Computed values

Within r2SCAN meta-GGA, Cd₂Au₄YLa₅ (I4mm, tetragonal) is found to have a DOS within ~0.4 eV of EF of 0.858 states/eV per atom.

Within HSE06 hybrid DFT, La₃P₂S (Immm, orthorhombic) is found to have a Debye temperature from elastic constants of 339.7 K.

Hf2TaAlC4 (Pmmm) was studied in HSE06 hybrid DFT, where its atomic volume equals 12 Å³ per atom.

MoIr (P4/mmm) (on the lattice of VIr) was studied in optB88-vdW (remark: without LO-TO splitting), where its highest Γ-point phonon frequency equals 220 cm^-1.